PdCsO6Br (P312), +1.5% biaxial strain in the (11-20) plane by HLE17 → theoretical band gap 1.7 eV